DFT results

Task: estimate the r2SCAN+SOC result for a (11-20)-oriented surface of Zn2Rh3Sb (P-3m1) (4.3 Å film).
Answer: work function 4.67 eV